The (11-1) facet of InF2 (C2/c) (top layer F, then a half layer of In and F, from the bulk band edges) was studied in r2SCAN meta-GGA, where its E_vac − E_CBM equals 4.2 eV.
A S vacancy defect in InBiS3 (Pnma) (4c site (0.5, 0.25, 0.12), most favorable growth conditions for this defect) was studied in r2SCAN+rVV10 with HSE06 band edges (remark: further charges may be stable), where its midgap formation energy equals 0.35 eV.
F vacancy in Cs2LiAl3F12 (R-3m) (site 18h at 0.14 0.86 0.93) was studied in r2SCAN with HSE06 band edges, where its E_ZPL (hole capture, initial charge 0) equals 7.41 eV, its relaxation energy for hole capture in charge state 0 equals 2.42 eV, its avg. phonon energy (h⁺ capture at q = 0) equals 55 meV, its lower bound on the electron–phonon coupling strength (Huang–Rhys S) for hole capture at defect charge 0 equals 44.3, its classical hole capture barrier from the configuration coordinate diagram (initial charge 0) equals 2.57 eV and its emission maximum assuming radiative hole capture by a center of charge 0 equals 4.99 eV.
Ba on Rb's site in RbLuO2 (R-3m) (in the growth that favours it most) was studied in r2SCAN with HSE06 band edges (remark: further charges may be stable), where its midgap formation energy equals 0.05 eV.
Within r2SCAN meta-GGA, the (10-11) facet of Ir2La3 (R-3) (top layer Ir, then La and La) is found to have an electron work function of 2.8 eV.
Within r2SCAN meta-GGA, the (100) surface of Ir4Ge3Si (Pm) (ending in Ge over 2 Ir and Ge and, on the other side, ending in Ge over 2 Ir and Si) is found to have a mean specific surface energy of 2.19 J/m2 and an azimuthally averaged mean surface stress (tensile > 0) of 2.5 N/m.
A Ta–Si defect pair (Ta_Zr–Si_Zr) in monoclinic zirconium dioxide was studied in PBE0, where its metastable (+/0) defect level above the top of the valence band equals 5.12 eV and its metastable (0/-) defect level above the top of the valence band equals 5.06 eV.
Within r2SCAN meta-GGA, a random solid solution of LaSc0.75Rh0.25O3 (Pnma) is found to have a formation energy from the elements of -3.5 eV/atom.
Within HSE06 hybrid DFT, the (0001) facet of thallium bismuth telluride (R-3m) (top layer a half layer of Tl, then Te, from the bulk band edges) is found to have an E_vac − E_CBM of 3.4 eV.
Within r2SCAN meta-GGA, luzonite-type Ga3InP4 (P-43m) is found to have a formation energy from the elements of -0.5 eV/atom.
An O vacancy defect in GeTe2O6 (P2_1/c) (Wyckoff site 4e at 0.19, 0.09, 0.24, growth conditions giving the lowest defect formation energy) was studied in r2SCAN with HSE06 band edges (remark: further charges may be stable), where its midgap formation energy equals 1.74 eV.
Within HSE06 hybrid DFT, the (11-2) facet of SrSiAs2O8 (C2/m) (top layer O, then O, from the bulk band edges) is found to have an E_vac − E_CBM of 3.5 eV.
Within r2SCAN meta-GGA, the (120) facet of EuNaAsS4 (Ama2) (top layer a half layer of S, then a half layer of EuS2, a half layer of S and As) is found to have an atom-projected moment m of the Eu atoms closest to the surface of 6.60 μB.
The (110) facet of Zn3Sb4O6F6 (I-43m) (top layer Sb, then O2F (out of O2F2) and ZnSb2O2, from the bulk band edges) was studied in HSE06 hybrid DFT, where its ionization energy equals 7.1 eV.
Within r2SCAN+rVV10, the (0001) facet of In4CdSb4S (R3m) (top layer Cd, then S) is found to have an electron work function of 3.0 eV.
Within r2SCAN meta-GGA, a dilute solid solution of nickel in NbTi7N8 (Fm-3m) (remark: it replaces Nb; with a chemical potential of -1.65 eV for the replaced atom) is found to have an E_sol relative to the pure solute element of 0.88 eV.
The (010) facet of YCd4O10B3 (Cm) (top layer O, then B) was studied in r2SCAN meta-GGA, where its E − E_VBM of occupied surface states equals 0.90 eV and its tensile surface stress τ averaged over in-plane directions equals -0.5 N/m.
An interstitial H atom in Tb3WO9B (P6_3) (at the chemical potential limit most favorable to the defect) was studied in r2SCAN with HSE06 band edges, where its defect formation energy of the +1 charge state for EF at the valence band edge equals -2.23 eV, its defect formation energy of the 0 charge state for EF at the valence band edge equals 1.41 eV and its defect formation energy of the -1 charge state for EF at the valence band edge equals 5.76 eV.
Within r2SCAN with HSE06 band edges, an interstitial H atom in pyrochlore yttrium pyrogermanate (Fd-3m) (at the chemical potential limit most favorable to the defect) is found to have a defect formation energy of the +1 charge state for EF at the valence band edge of -1.60 eV and a defect formation energy of the -1 charge state for EF at the valence band edge of 6.68 eV.
Within r2SCAN+rVV10, a neutral Te vacancy in Cd2Zn2TeSe3 (C2) (Te-rich) is found to have a formation enthalpy of 2.7 eV.
A native S interstitial in zinc thiogallate (P-42m) was studied in HSE06 hybrid DFT (remark: further charges may be stable), where its (2+/0) defect level above the top of the valence band equals 0.77 eV and its (2+/0) defect level below the bottom of the conduction band equals 2.41 eV.
Within r2SCAN+rVV10, the (101) surface of As2SeS2 (P21/c) (ending in AsSeS over As2S2, from the bulk band edges) is found to have an E_vac − E_CBM of 4.6 eV.
A random solid solution of Sr(Pt0.75Cu0.25)2Sb2 (P4/nmm) was studied in r2SCAN meta-GGA (remark: The cell didn't keep the structure that is given, since the atoms of one kind of site moved 0.30 Å together, so its values are those of a distorted form), where its formation energy from the elements equals -0.8 eV/atom.
Within r2SCAN meta-GGA, the (100) facet of Cu4TiSc (P4/mmm) (top layer ScCu2, then TiCu2) is found to have an electron work function of 3.7 eV.
The (100) surface of Pd7Se2 (P21/c) (ending in Pd over Pd and Se) was studied in r2SCAN meta-GGA, where its surface energy σ equals 1.1 J/m2.
A Sr vacancy defect in Sr3Ba3Sb2N2 (P6_3/mmc) was studied in DD-RSH-CAM (remark: further charges may be stable), where its (+/2-) defect level above the top of the valence band equals 0.25 eV and its (+/2-) defect level below the bottom of the conduction band equals 1.18 eV.
Within r2SCAN meta-GGA, the (105) surface of Ag3Ga2AlSe6 (I-4) (ending in Ag over Se, Ag, GaSe, Se, GaSe, Ag, Se, Ag and AlSe, from the bulk band edges) is found to have an E_vac − E_CBM of 4.5 eV.
An interstitial H atom in MgPSeS2 (C2/m) was studied in HSE06 hybrid DFT, where its (+/-) defect level above the top of the valence band equals 1.88 eV and its (+/-) defect level below the bottom of the conduction band equals 1.57 eV.
Within r2SCAN meta-GGA, a La–Ca defect pair (La_Al–Ca_Al) in corundum (aluminum oxide) (remark: the host may rearrange around Ca_Al–La_Al(+1)) is found to have a pairing energy (Ca_Al^{0} + La_Al^{+} -> (Ca_Al-La_Al)^{+}, > 0 is attractive) of 0.63 eV.
Within r2SCAN with HSE06 band edges, interstitial In in Y3InO6 (R-3) (in the growth that favours it most) is found to have a midgap formation energy of 2.85 eV.
An As-on-Ho antisite in zircon-type holmium arsenate was studied in r2SCAN with HSE06 band edges (remark: further charges may be stable), where its zero-phonon line for electron capture in charge state +1 equals 4.96 eV, its relaxation energy for electron capture in charge state +1 equals 0.78 eV, its average phonon energy for electron capture in charge state +1 equals 76 meV, its lower bound on the HR factor for electron capture at charge +1 equals 10.4, its classical barrier height Eb for radiationless electron capture at defect charge +1 equals 5.55 eV and its photoluminescence peak energy for radiative recombination of a conduction-band electron with the defect in charge state +1 equals 4.18 eV.
Within r2SCAN with HSE06 band edges, Ga on Al's site in MgTiIrAl (F-43m) (in the growth that favours it most) is found to have a midgap formation energy of 0.03 eV.